Calculations on a bilayer of PtSSe (Se-Pt-S from the bottom) on PtSe2 with its upper layer shifted 7/12 of the cell's long diagonal from AbC CaB stacking (sites lettered from the bottom, anions in capitals, strained to a common lattice, AbC AbC is at 1/3) with r2SCAN+rVV10 (remark: not checked against measurements) yield an energy relative to AbC AbC stacking of 16.37 meV per unit cell, an interlayer spacing between the facing atomic planes of 3.221 Å and an electrostatic potential step (vacuum above minus below) of -713.2 mV.
Calculations on a bilayer of BiTeCl (Cl-Bi-Te from the bottom) on BiTeCl (Te-Bi-Cl from the bottom) in AbC CaB stacking (stacking notation starts at the bottom, capitals mark anions) with HSE06-D3(BJ) on r2SCAN+rVV10 geometries (remark: not checked against measurements; sensitive to the layer spacing, which this method didn't relax) yield an energy relative to AbC AbC stacking of 119.64 meV per unit cell.
With DFT-LDA, we obtain for the bilayer with ZrSe2 below and SnSSe above, AbC CaB stacking, SnSSe layered Se-Sn-S from the bottom (stacking sequence read from the bottom up, capital letters denote anions, lattice-matched by strain) (remark: not checked against measurements; rough, as the gap is nearly or fully closed) an energy relative to AbC AbC stacking of 89.52 meV per unit cell, an interlayer spacing between the facing atomic planes of 3.526 Å and an electrostatic potential step (vacuum above minus below) of -109.9 mV.
Calculations on a SnSSe (S-Sn-Se from the bottom) on HfSe2 bilayer with the HfSe2 layer on AbC and the SnSSe layer on BcA sites (stacking sequence read from the bottom up, capital letters denote anions, lattice-matched by strain) with optB86b-vdW (remark: not checked against measurements; sensitive to the choice of valence shells) yield an energy relative to AbC AbC stacking of 23.14 meV per unit cell and an interlayer spacing between the facing atomic planes of 3.071 Å.
With r2SCAN+rVV10, we obtain for a HfSSe (S-Hf-Se from the bottom) on HfS2 bilayer with the HfS2 layer on AbC and the HfSSe layer on BcA sites (stacking sequence read from the bottom up, capital letters denote anions, lattice-matched by strain) (remark: not checked against measurements) an energy relative to AbC AbC stacking of 19.97 meV per unit cell, an interlayer spacing between the facing atomic planes of 3.152 Å, an electrostatic potential step (vacuum above minus below) of -37.8 mV, an interlayer shear mode of rigid layers of 10.3 cm-1, an interlayer breathing mode of rigid layers of 28.8 cm-1 and an electron transfer from the lower layer to the upper of -0.06 ×10¹² cm⁻².
With r2SCAN+rVV10, we obtain for a bilayer of BiTeBr (Te-Bi-Br from the bottom) with its upper layer shifted 5/6 of the cell's long diagonal from AbC CaB stacking (in-plane positions lettered from the bottom up, anions as capitals, AbC AbC corresponds to 1/3) (remark: not checked against measurements) an energy relative to AbC AbC stacking of 57.01 meV per unit cell, an interlayer spacing between the facing atomic planes of 3.643 Å and an electrostatic potential step (vacuum above minus below) of -1573.8 mV.
Calculations on parallel bilayer MgI2 with AbC BcA stacking (stacking notation starts at the bottom, capitals mark anions) with rev-vdW-DF2 (remark: not checked against measurements; sensitive to the choice of valence shells) yield an energy relative to AbC AbC stacking of 3.62 meV per unit cell and an interlayer spacing between the facing atomic planes of 3.525 Å.